Simulation summary

| Formula | System | Method | Remark | Result |
|---|---|---|---|---|
| adsorbate-free Si(001)-(2×1) strained biaxially by −1.5% in the surface plane | reaction C (second layer) + Si (top layer) → C (top layer) + Si (second layer) (direct exchange between the top two layers; the two bonded atoms swap places directly, with no adatom or vacancy to help), 2.29 nm² slab cell | transition-state theory on HSE06-D3(BJ)//r²SCAN+rVV10 | not checked against measurements; a bare dimer is flat rather than buckled in some state | base-10 logarithm of the barrier-crossing rate constant in s⁻¹ at 400 °C -5.0; base-10 logarithm of the barrier-crossing rate constant in s⁻¹ at 600 °C -0.8; base-10 logarithm of the barrier-crossing rate constant in s⁻¹ at 800 °C 1.8; base-10 logarithm of the barrier-crossing rate constant in s⁻¹ at 1000 °C 3.6 |
| hydroxylated α-Al2O3(0001), with 15.3 bridging OH per nm² | band of the bend of OH bonded to two Al (mixed with the Al-O stretch of OH bonded to two Al; the 5th highest in wavenumber of 5 such; 2 modes per cell) at the reacting site after the step O-H* + MoCl5 → O-MoCl4* + HCl, 1.4 nm² cell | r²SCAN+rVV10 | such values missed their lab check in r2SCAN+rVV10; the product may have lower forms; less sure, as it couples to atoms that were held | intensity-weighted mean harmonic frequency 712 cm⁻¹ |